Al3YO6 (R-3) was studied in vdW-DF (remark: doubtful: it includes the strain energy of another functional's geometry), where its ΔHf equals -3.2 eV/atom. Within HSE12, AlAuSe2 (I-42d) is found to have an effective mass of electrons of 0.12 m_0. Within rev-vdW-DF2, Re2Nb2S5Te3 (P3m1) is found to have an electronic DOS in a window of about ±0.4 eV centered on the Fermi energy of 0.736 states/eV per atom. hexagonal GaInO3 (P63/mmc) (+0.75% shear strain between [1-100] and [0001]) was studied in SOGGA, where its total energy per atom referenced to zero strain equals 0.189 meV per atom and its shear stress component equals 0.695 GPa. C15 PbAu2 (-1.5% biaxial strain in the (001) plane) was studied in AM05 (remark: without LO-TO splitting), where its maximum zone-center phonon frequency (no LO-TO splitting) equals 190 cm^-1. In the lab, Pd3Y (Pm-3m) shows a Debye temperature of 312 K (polycrystal, calorimetric, low-temperature specific heat). Within DFT-r2SCAN, L12 Pd3Y is found to have a c44 of 72.61 GPa, a ν_VRH of 0.314, an isotropic aggregate VP of 4.692 km s⁻¹, a speed of sound (shear waves, polycrystal) of 2.446 km s⁻¹ and a Debye temperature derived from elastic moduli of 315.4 K. V5S4Se6 (P3m1) (on the lattice of Sn5S4Se6) was studied in rev-vdW-DF2, where its electronic DOS in a window of about ±0.4 eV centered on the Fermi energy equals 1.056 states/eV per atom, its electron spin polarization in an energy window around EF equals 78.88 % and its maximum spin magnetic moment on a single atom equals 1.444 μ_B. Within DFT-r2SCAN, Ti4MoAl3 (P4/mmm) (on the lattice of Ti4MoRu3) is found to have an electronic DOS in a window of about ±0.2 eV centered on the Fermi energy of 0.808 states/eV per atom. Ta2IrAl3 (P63/mmc) (at 8 GPa) was studied in DFT-r2SCAN, where its relative volume change equals -3.601 %. Within DFT-PBEsol, WNb3Si2C6 (P3m1) (+3% shear strain between [11-20] and [0001]) (remark: doubtful: the average over energy may be far from the value at the Fermi level itself, and can even change the other way) is found to have an electronic DOS in a window of about ±0.4 eV centered on the Fermi energy of 0.446 states/eV per atom. Within PET-OMat-S (machine-learned potential), AlGa5As4Sb2 (P3m1) (remark: without LO-TO splitting) is found to have a maximum zone-center phonon frequency (no LO-TO splitting) of 320 cm^-1. Mg3CuO4 (R-3m) was studied in PBEsol+SOC, where its calculated electronic band gap equals 0.0 eV.